DFT results

Formula  Symmetry  System  Method  Remark  Energy of substitution [eV]
NbTaLiNaO6  R3  Pb_Li, 1 out of 4  PBEsol  doubtful: it includes the strain energy of another functional's geometry  3.05
WSeS (tungsten sulfoselenide)  P-6m2  Sb_S (site 1 of 2), 1 out of 12  PBE+D3(BJ)  -  2.75
Ba5Al5Pb  P-6m2  La substituting for Ba (5-fold site), 1 in 15  PBE  -  -0.23
Mo2W2Te5SSe2  Cm  Sb_Te (site 4 of 5), 1 out of 10  PBE  doubtful: it includes the strain energy of another functional's geometry  1.14
Sn3S4Se2  P-3m1  Nb_Sn (next to 6 S), 1 out of 12  LDA  doubtful: it includes the strain energy of another functional's geometry  -1.27
AlZr2N  P63/mmc  O_N, 1 out of 8  PBE  -  -1.18
rock-salt SnTe  Fm-3m  Ga substituting for Sn, 1 in 16  PBE  doubtful  -0.22
rock-salt CsCl  Fm-3m  Te substituting for Cl, 1 in 16  WC  doubtful: it includes the strain energy of another functional's geometry  3.94
TaSe2 (tantalum diselenide)  P63/mmc  vanadium-on-Ta substitution, 1 out of 8  PBE  doubtful: it includes the strain energy of another functional's geometry  0.34
tetragonal tungsten disilicide  I4/mmm  Nb_W, biaxial ε_∥ = -2.4% on (001), doping level 1/9  PBE  -  -0.41
Sn2TiSSe5  P3m1  Cl_Se (site 5 of 5), 1 out of 20  PET-OMat-S+D3(BJ) (machine-learned potential)  -  -0.96
PtSnS4  P-3m1  Sb_Sn, biaxial ε_∥ = +2% on (0001), doping level 1/4  PET-OMAD-S+D3(BJ) (machine-learned potential)  doubtful: it relaxed to a cell whose proportions differ from the given one's by over 8%  0.93
rock-salt TaC  Fm-3m  O substituting for C, 1 in 16  PBE  -  -2.14
BP  I-4m2  Si substituting for P, under +1.6% of biaxial strain in the (001) plane, 1 in 16  PBE  -  1.69
PtNi3Si4  Pm  Co_Ni (site 2 of 3), 1 out of 12  PBEsol  -  -0.28
NiMoP  P-62m  S_P (3-fold site), 1 out of 9  PBE  -  1.52
ordered SnAs0.75P0.25  Pm-3m  Al_Sn (next to 6 As), 1 out of 16  LDA  -  -0.26
Si6Ge3CSn2  P1  Sb_Ge (next to 1 Ge, 1 Si and 2 Sn), 1 out of 12  RPBE  doubtful: it includes the strain energy of another functional's geometry  0.61
Sr2HfSnO6  I4/m  Sb substituting for Sn, 1 in 4  PBEsol  doubtful: it includes the strain energy of another functional's geometry  2.00
ReWO6  P4/mmm  Nb_W, 1 out of 4  PBE  -  -0.83
stannite CZTSe  -  Hg_Cu, 1 out of 8  MACE-MPA-0 (machine-learned potential)  -  0.46
NbTa2N3  P-62c  Zr_Ta (6-fold site), 1 out of 12  PET-OMat-S (machine-learned potential)  -  -1.04
rock-salt ZnO  Fm-3m  Mg substituting for Zn, 1 in 16  PBE  -  -2.91
MoSTe  Cm  Sc_Mo (site 1 of 3), 1 out of 9  PBE  doubtful: it includes the strain energy of another functional's geometry  -0.07